Calculated properties

| compound | space group | system | theory | remark | result |
|---|---|---|---|---|---|
| zircon-type ScPO4 | I41/amd | Si substituting for P, 1 in 6 | PBE | doubtful: the moment doesn't fit the electron count, so bands are partly filled on this k-mesh | total magnetic moment per cell 0.862 Bohr magnetons; largest single-site spin moment (m_max) 0.116 Bohr magnetons |
| WMoTe₄ | C2/m | - | rev-vdW-DF2 | - | cell length a 28.82 Å; b 3.536 Å; lattice parameter c 6.125 Å; ρ_calc 8.606 g/cm3; mean nearest-neighbor separation 2.733 Å; conventional unit-cell parameter β 102.3 degrees |
| GaAlN₂ (11-20) surface | R3m | 4.7 Å thick film | PBEsol | - | surface formation energy 2.3 J/m² |
| SrCd₂As₂ | P-3m1 | Sc_{Sr}, biaxially strained by +1.2% in the ordered crystal's own (0001) plane, 1 out of 6 | PBEsol | - | cell length a 4.495 Å; lattice parameter c 7.103 Å; average distance from the dopant site to its 6 nearest neighbors 2.941 Å; volume change per atom -2.343 % |
| C40 NbSi₂ | - | Ta_{Nb}, 16.7% Ta doping | PBEsol | - | density of electronic states g(E) within roughly 0.4 eV on either side of the Fermi level 0.327 states/eV per atom |
| MgZnBr₄ | C2/m | - | PBE+D3(BJ) | - | volume 26 Å^3/atom |
| Sc₃In₅BAl₃N₁₂ | P31m | - | PBEsol | - | formation energy -0.8 eV/atom |
| ZnSnN₂ | R3m | V_{Zn}[0], 28-atom cell, chemical potentials of the pure elements | PET-OMat-S+D3(BJ) (machine-learned potential) | - | energy of formation 4.6 eV |
| NaAsF₆ | - | (001) film, thickness ≈ 8 Å, indices referred to the ordered cell, H substituted for the outermost F | PBEsol | - | distance between the outermost atomic planes 7.663 Å; nearest-neighbor distance between a substituted site and the rest of the film 1.513 Å |
| W₃MoS₈ | P-6m2 | As_{S} (site 1 of 4), 1 out of 24 | r2SCAN | doubtful | total magnetic moment per cell 0.212 Bohr magnetons; largest single-site spin moment (m_max) 0.028 Bohr magnetons |
| Hf₃TiC₄ (1 1 0) surface | P4/mmm | 11.4 Å thick film | PET-MAD-S 1.6 (machine-learned potential) | - | surface formation energy 1.8 J/m² |
| ω-Zr (0001) surface | P6/mmm | 5.2 Å thick film | r2SCAN | - | density of electronic states g(E) within roughly 0.2 eV on either side of the Fermi level 1.331 states/eV per atom |
| TiNbO₄ | F222 | - | HSE03 | - | calculated VBM–CBM gap 0.0 eV |
| MgZn5O6 | P3m1 | neutral O vacancy (site 4 of 6), 36-atom cell, from the pure elements | MACE-MPA-0+D3(BJ) (machine-learned potential) | - | energy of formation 4.2 eV |
| InScZnO₄ | R3m | V_{O}[0] (next to 1 Sc and 3 Zn), 28-atom cell, chemical potentials of the pure elements | PBE+rVV10L | doubtful: it includes the strain energy of another functional's geometry | energy of formation 4.4 eV |
| MnNiSeTe | P3m1 | (11-20) surface, 5.8 Å film | PET-OMat-S (machine-learned potential) | - | surface formation energy 0.2 J/m² |